tetragonal Fe2Co (space group I4/mmm, tetragonal), Co_Fe[0], Co-rich limit, 27-atom supercell / SevenNet-0 (machine-learned potential) (remark: doubtful: it relaxed to a cell whose proportions differ from the given one's by over 8%) / E_f: 0.03 eV
Ti4C3O (space group R-3m), (11-20) surface, 7.6 Å film / DFT-r2SCAN / electronic density of states near the Fermi level (within about 0.2 eV): 0.342 states/eV per atom
GdPt2In, (10-10) film, about 8 Å thick, with Y for the outermost Gd / DFT-PBEsol / magnetic moment per atom: 0.88 μB per atom
monoclinic Ga3AlAs2Sb2 (space group Pm, monoclinic), Pb_Ga (site 3 of 3), 1 out of 12 / r2SCAN+SOC (remark: doubtful: it includes the strain energy of another functional's geometry) / substitutional energy: 1.68 eV
MgAgCl3 (space group R-3), neutral Ag vacancy, 40-atom cell, from the pure elements / DFT (LDA) (remark: doubtful: it includes the strain energy of another functional's geometry) / E_f: 0.77 eV
rhombohedral HfPtGa6 (space group R-3m, rhombohedral), Ta_Hf, 25% Ta-doped / mBEEF / electronic density of states near the Fermi level (within about 0.4 eV): 0.306 states/eV per atom
germanium(II) oxide, Al_Ge in a sheet, 12.5% Al-doped / DFT-HSE06 (remark: doubtful) / ionization energy: 4.65 eV
tetragonal NbNi8 (space group I4/mmm, tetragonal) / DFT-PBEsol / compression modulus: 231 GPa
α-MoB2 (space group P6/mmm), Se substituting for B, 12.5% Se / SCAN / electronic density of states near the Fermi level (within about 0.4 eV): 0.272 states/eV per atom
YVO4 (space group I41/amd), Pb substituting for V, 1 in 6 / mTASK (remark: doubtful) / net spin magnetic moment per cell: 1 μ_B / maximum local spin moment: 0.167 μ_B
rhombohedral FrLuSe2 (space group R-3m, rhombohedral), (11-20) face, slab thickness = 6.2 Å / r2SCAN+rVV10 / ionization energy: 3.99 eV
tetragonal LaY4Ag (space group P4/mmm, tetragonal), Pd_Ag, 1 out of 4 / DFT-PBEsol / substitutional energy: -1.01 eV
CoNi4Cu3 (space group P3m1), (11-20) surface, 4.9 Å film / DFT-r2SCAN / E_vac − E_F: 4.36 eV
tetragonal YNbSi (space group P4/nmm, tetragonal), (100) face, slab thickness = 9.9 Å / r2SCAN+D3(BJ) / electronic density of states near the Fermi level (within about 0.2 eV): 0.974 states/eV per atom
Zr4GeSi (space group P4/mcc), (101) surface, 6.2 Å film / PET-OMat-S (machine-learned potential) / surface energy γ: 1.77 J m-2
Ca2Pd2In3 (space group C2/m) / DFT-PBEsol / volume: 22.3 Å³/atom
rhombohedral LaPdGaAl (space group R3m, rhombohedral), (11-20) face, slab thickness = 4.2 Å / DFT-HSE06 / E_vac − E_F: 3.72 eV
orthorhombic Sc3CuZn2CdSi2 (space group Amm2, orthorhombic) / r2SCAN-L / volume: 17.0 Å³/atom
Y6Pd4MgGa (space group I4/mmm) / optPBE-vdW / calculated band gap: 0.00 eV
orthorhombic CdHg4SSe4 (space group Imm2, orthorhombic) / r2SCAN+D4 / volume: 28.4 Å³/atom
monoclinic InSc2AlO6 (space group Cm, monoclinic) / MACE-MPA-0 (machine-learned potential) / heat of formation: -2.95 eV per atom
tetragonal CaPtGa6 (space group P4/mmm, tetragonal) / HISS / electronic density of states near the Fermi level (within about 0.4 eV): 0.233 states/eV per atom
Sc5BiSe4 (space group Immm), (001) surface, 9.7 Å film / BEEF-vdW (remark: doubtful: it includes the strain energy of another functional's geometry) / surface energy γ: 0.83 J m-2
monoclinic vanadium tetraphosphide (space group C2/m, monoclinic) / DFT-HSE06 / calculated band gap: 0.00 eV
monoclinic NdScO4 (space group Cm, monoclinic) / DFT-PBEsol / volume: 12.1 Å³/atom
monoclinic Li3LuBr6 (space group C2, monoclinic), v_Br[0] (site 2 of 3), supercell size: 30 atoms / vdW-DF-cx / calculated widest band gap in the vicinity of the Fermi level: 3.264 eV / calculated E_LUMO − E_HOMO: 0.949 eV
hexagonal Ti4C3S (space group P63/mmc, hexagonal), F_C (site 2 of 2), 16.7% F-doped / r2SCAN+rVV10 / electronic density of states near the Fermi level (within about 0.4 eV): 0.414 states/eV per atom
orthorhombic Ti3Ru4Al (space group Pmmm, orthorhombic) / DFT-r2SCAN / Θ_D (elastic): 503.9 K
orthorhombic SrMg2Pd (space group Cmcm, orthorhombic), La_Sr, 1 out of 8 / DFT-r2SCAN (remark: doubtful: the k-mesh, or the interpolation on it, may be too coarse) / unit-cell parameter a: 4.363 angstrom / b-axis length: 11.16 angstrom / lattice parameter c: 8.237 angstrom
tetragonal Pd2Au (space group I4/mmm, tetragonal), Ga_Au, 1 out of 9 / PET-OMat-S (machine-learned potential) / substitutional energy: -1.49 eV
orthorhombic Ca2VO3 (space group Immm, orthorhombic), Va_V[0], 36-atom simulation cell, with respect to the elemental phases / r2SCAN+D3(BJ) (remark: doubtful: it includes the strain energy of another functional's geometry) / E_f: 1.12 eV
AuCuSn2 (space group P-1), Sb substituting for Sn (site 3 of 3), 1 in 12 / DFT-r2SCAN / electronic density of states near the Fermi level (within about 0.4 eV): 0.357 states/eV per atom